First-principles data

Compound & System & Theory & Remark & Result \\
\hline
gaseous Mo(NtBu)Cl⁺ & triplet, cation of: (tert-butylimido)chloromolybdenum & PBE0-D3(BJ)//ωB97X-D3(BJ) & the singlet is spin-contaminated, so the true gap is probably about twice this & E$_{el}$(S = 0) − E$_{el}$(S = 1) 0.37 eV \\
•Al≡N3 center near the Si$_3$N$_4$ interface with polar Al$_{0.25}$Ga$_{0.75}$N surfaces & 0.7 Å into the Al0.25Ga0.75N from interface 1, the metal face, (0001), of Al0.25Ga0.75N against Si3N4, total charge 0, reaction: among the atoms of Al-H + HF, a step that breaks Al-H and N-H and forms H-H & r2SCAN+rVV10 + transition-state theory with a kT/h prefactor & one path at one site in one model; a more direct path may be much lower; not checked against measurements & lg(k$_f$/s⁻¹), ZPE-corrected, at 125 °C 11.0; lg(k$_f$/s⁻¹), ZPE-corrected, at 400 °C 12.0; log10 k$_r$ (s⁻¹, ZPE-corrected, T = 125 °C) 7.9; log10 k$_r$ (s⁻¹, ZPE-corrected, T = 400 °C) 10.2 \\
migration of the N atom from a deeper site toward the Al-terminated (100) surface of RuAl & 1.4 N nm⁻², initial state: lowest-energy site 2.15–4.3 Å deep, final state: lowest-energy site ≤ 2.15 Å deep & r2SCAN+rVV10 + harmonic transition-state theory on rescaled rev-vdW-DF2 geometries and vibrations & not checked against measurements & log10 k (k in s⁻¹) at 200 °C -16.9; log10 k (k in s⁻¹) at 300 °C -11.6; log10 k (k in s⁻¹) at 400 °C -7.9 \\
F/NH-terminated β-Si$_3$N$_4$(0001) (6.0 F/nm², 6.0 NH/nm²) & etch step (*N)2(*NH)SiF + HF(g) + H2O(g) → (*N)2SiF2···*NH2 + H2O(g) (HF adding across the Si-N back bond (to *NH), with H2O as the proton's relay), A$_{cell}$ = 1.50 nm² & transition-state theory on r2SCAN+rVV10 & this method missed its lab check on barriers & log10 of the forward rate constant (s⁻¹) at 25 °C, starting from the adsorbed reactant -11.0; log10 of the forward rate constant (s⁻¹) at 250 °C, starting from the adsorbed reactant -2.1; log10 of the forward rate constant (s⁻¹) at 600 °C, starting from the adsorbed reactant 2.5 \\